{"compound": "InGaZnO4 in the amorphous state", "system": "reaction Zn-O + NH3 → Zn-NH2 + H-O of one molecule with one Zn-O bond, at one 1.95 Å bond picked for a low transition state and for a low product, with the attacked Zn bonded to 4 O, and the leaving O to 2 Zn, 1 Ga and 1 In at angles of 90°, 104° and 157° to the bond, in the product", "method": "r2SCAN+rVV10", "remark": "a learned potential made the glass; other bonds change too; the attacked bond doesn't fully break", "Bader charge on Zn at the site of attack [e]": 1.32, "Bader charge q(O) of the leaving atom [e]": -1.30, "net Bader charge on the reacting molecule's N [e]": -1.29, "Bader effective charge of the H atom that undergoes transfer [e]": 0.64}